1. OH-terminated α-cristobalite SiO$_{2}$(101), 4.9 single SiOH/nm², reaction O-SiH2Me* + O3 → O-SiH2(OOOMe)* (oxidant's insertion; following O-H* + SiH3Me → O-SiH2Me* + H2; the grafted Si is bonded to one O of the surface), 1.63 nm² simulation cell: transition-state theory on rev-vdW-DF2//r²SCAN+rVV10 (remark: not checked against measurements; a lower path may exist; one determinant describes ozone poorly) log₁₀ of the first-order rate constant for reaction from the adsorbed state, in s⁻¹, at 300 °C 5.1, log₁₀ of the first-order rate constant for reaction from the adsorbed state, in s⁻¹, at 400 °C 6.1